Computed values

rev-vdW-DF2//r2SCAN+rVV10 run on amorphous MoO3 with 4.1 OH per nm² (a model of molybdenum's native oxide), reaction [C4H12NSi]* + Ru(tmm)(CO)3 → [C4H12NSi]Ru(tmm)(CO)2* + CO (Ru(tmm)(CO)3 = tricarbonyl(trimethylenemethane)ruthenium) at a full inhibitor layer of bis(dimethylamino)dimethylsilane (bound by SiMe2(NMe2)2 + H* → SiC4H12N* + C2H7N; 2.0 per nm²), 1.46 nm² cell (remark: not checked against measurements; one patch of a glass that a learned potential made) finished: energy change of reaction from isolated reactants to adsorbed products = 0.49 eV, ΔEr for non-interacting reactants going to non-interacting products = 0.68 eV
rev-vdW-DF2//r2SCAN+rVV10 run on TiN (100), bare, reaction Ru(EtCp)(NC4H4) → C11H12NRu* + H* (by C-H scission, on the surface's metal atoms; Ru(EtCp)(NC4H4) = (ethylcyclopentadienyl)(pyrrolyl)ruthenium) at a full inhibitor layer of bis(dimethylamino)dimethylsilane (bound by SiMe2(NMe2)2 → SiC4H12N* + C2H6N*; 1.1 per nm²), less one molecule per cell,, 1.78 nm² cell (remark: not checked against measurements; its electronic state is in doubt) finished: energy change of reaction from isolated reactants to adsorbed products = -2.14 eV
r2SCAN+rVV10 run on OH-terminated amorphous HfO2 (6.7 OH nm⁻²), reaction [C4H9S]* + LaCp3 → C5H5* + [C4H9S]La(C5H5)2* (LaCp3 = tris(cyclopentadienyl)lanthanum) at a full inhibitor layer of butanethiol (bound by BuSH + OH* → C4H9S* + H2O; 3.3 per nm²), 1.19 nm² cell (remark: not checked against measurements; one patch of a glass that a learned potential made) finished: ΔEr for non-interacting reactants going to non-interacting products = 1.70 eV
rev-vdW-DF2//r2SCAN+rVV10 run on bare Cu(111), reaction Ru(tmm)(CO)3 → Ru(tmm)(CO)2* + CO* (Ru(tmm)(CO)3 = tricarbonyl(trimethylenemethane)ruthenium) at a full inhibitor layer of imidazole (bound by imidazole → C3H3N2* + ½ H2; 6.1 per nm²), 1.48 nm² cell (remark: not checked against measurements; a product has no bond to the surface, and might desorb; a surface atom is drawn up, over an unknown barrier) finished: energy change of reaction from isolated reactants to adsorbed products = 1.34 eV